Computed values

1. (2×1)-reconstructed silicon (100) surface with one fluorine atom bonded to each dimer atom, one impact of a neutral 50 eV Ar atom, θ = 75°, impact parameters 1.24 Å to F at 1.5 Å above the top and 0.74 Å to F at 1.5 Å above the top, T = 0 K, depth z positive into the slab from the highest host atom, z < 0 above it: r²SCAN molecular dynamics (remark: one trajectory, not a mean) gain in potential energy (at 98.2 fs) 5.15 eV, gain in potential energy (at 138.9 fs) 5.06 eV, gain in potential energy (at 516.9 fs) 3.76 eV
2. α-quartz SiO₂(0001) (9.7 geminal silanols per nm²) with 9.7 OH per nm² replaced by Cl, one impact of a neutral 25 eV Ar atom, incident along the surface normal, aim point 0.1 Å from the topmost Si, trajectory 1.31 Å from Cl (1.5 Å above the top) and 0.10 Å from a top Si, T = 0 K, depth measured down from the topmost host atom (negative above): r²SCAN molecular dynamics (remark: one trajectory, not a mean) gain in potential energy (at 1.2 fs) 0.00 eV, gain in potential energy (at 7.1 fs) 0.09 eV, gain in potential energy (at 13 fs) 0.93 eV, gain in potential energy (at 19 fs) 4.36 eV, gain in potential energy (at 24.1 fs) 7.67 eV, gain in potential energy (at 26.9 fs) 7.75 eV